Task: estimate the HSE06+D3 result for α-V2O5.
Answer: isotopically pure mean κL at 300 K (HSE06, BTE) 6.54 W/(m·K)

Q: What does HSE06+D3 give for ZrSnO3 (R-3) (temperature: 300)?
A: The isotopically pure mean κL at 300 K (HSE06, BTE) is 10.99 W/(m·K), the proportion of heat-carrying phonon scattering due to 4-phonon interactions at 300 K (Peierls-Boltzmann equation, HSE06 hybrid functional) is 5.2 % and the mean free path above which phonons carry half of the heat at 300 K (Boltzmann transport, HSE06) is 120.0 nm.

Q: What does HSE06 give for ordered Mg0.6Hg0.4Se (Imm2, No. 44) (temperature: 300)?
A: The isotopically pure mean κL at 300 K (HSE06, BTE) is 1.80 W/(m·K), the proportion of heat-carrying phonon scattering due to 4-phonon interactions at 300 K (Peierls-Boltzmann equation, HSE06 hybrid functional) is 25.0 % and the mean free path above which phonons carry half of the heat at 300 K (Boltzmann transport, HSE06) is 35.7 nm.

Task: estimate the HSE06+D3 result for TlHgO (C2/m, No. 12).
Answer: isotopically pure mean κL at 300 K (HSE06, BTE) 2.23 W/(m·K)

Q: What does HSE06 give for SrSi6N8 (Imm2, No. 44) (temperature: 300, grain: 1)?
A: The isotopically pure mean κL at 300 K (HSE06, BTE) is 14.09 W/(m·K), the proportion of heat-carrying phonon scattering due to 4-phonon interactions at 300 K (Peierls-Boltzmann equation, HSE06 hybrid functional) is 10.8 % and the mean free path above which phonons carry half of the heat at 300 K (Boltzmann transport, HSE06) is 21.4 nm.

Task: estimate the HSE06 result for CaAl9ZrO15(BO3) (P63/m, No. 176) (temperature: 300).
Answer: isotopically pure mean κL at 300 K (HSE06, BTE) 6.36 W/(m·K), proportion of heat-carrying phonon scattering due to 4-phonon interactions at 300 K (Peierls-Boltzmann equation, HSE06 hybrid functional) 4.0 % and mean free path above which phonons carry half of the heat at 300 K (Boltzmann transport, HSE06) 28.7 nm

Task: estimate the HSE06+D3 result for AlSiTe (R-3m, No. 166).
Answer: isotopically pure mean κL at 300 K (HSE06, BTE) 24.63 W/(m·K)

Task: estimate the HSE06 result for Ga2Si2O7 (C2/c, No. 15) (temperature: 300, grain: 20).
Answer: isotopically pure mean κL at 300 K (HSE06, BTE) 13.30 W/(m·K), proportion of heat-carrying phonon scattering due to 4-phonon interactions at 300 K (Peierls-Boltzmann equation, HSE06 hybrid functional) 8.8 % and mean free path above which phonons carry half of the heat at 300 K (Boltzmann transport, HSE06) 118.7 nm